{"formula": "TiCo2Nb", "sg": "P4/mmm", "xc": "PBE", "remark": "not the ground state", "magnetization M [μB per atom]": 0.65}
{"formula": "Al2CrMn", "sg": "Fm-3m, cubic", "case": "in the MnCrGa2 lattice", "xc": "r²SCAN+rVV10", "DOS near E_F (about ±0.2 eV) [states/eV per atom]": 0.383, "average band velocity magnitude at E_F [10⁵ m/s]": 4.560, "spin polarization near the Fermi level [%]": -65.96, "maximum atom-resolved spin moment [Bohr magnetons]": 2.454}